| Compound | Symmetry | System | Functional | Remark | Result |
|---|---|---|---|---|---|
| α-quartz SiO<sub>2</sub>(0001) with a geminal silanol density of 9.7 nm⁻² | - | band of the umbrella of CH3 bonded to Si (3 modes per cell) at the reacting site after the step O-H* + SiMe3(NMe2) → O-SiMe3* + HNMe2, cell area 1.4 nm² | PBEsol | not checked against measurements; the product may have lower forms | IR intensity per cell with the field normal to the surface 19 km/mol |
| bixbyite In2O3 | Ia-3 | Er on In's site, C2-symmetric In site, charge +2, no free-carrier scattering, 1e20 defects/cm³ | HSE06 (partly with r2SCAN force constants) + T-matrix and Boltzmann transport | the same calculation in r2SCAN missed its lab check on dopants that give free carriers; the defect's scattering is probably a little low | mode-averaged phonon-defect scattering rate at 0.5 THz with only the interatomic force constants (IFCs) perturbed 0.054 ns⁻¹; mode-averaged phonon-defect scattering rate at 1 THz with only the interatomic force constants (IFCs) perturbed 0.82 ns⁻¹; mode-averaged phonon-defect scattering rate at 1.5 THz with only the interatomic force constants (IFCs) perturbed 4.1 ns⁻¹; mode-averaged phonon-defect scattering rate at 2 THz with only the interatomic force constants (IFCs) perturbed 14 ns⁻¹; mode-averaged phonon-defect scattering rate at 3 THz with only the interatomic force constants (IFCs) perturbed 75 ns⁻¹; mode-averaged phonon-defect scattering rate at 4 THz with only the interatomic force constants (IFCs) perturbed 78 ns⁻¹ |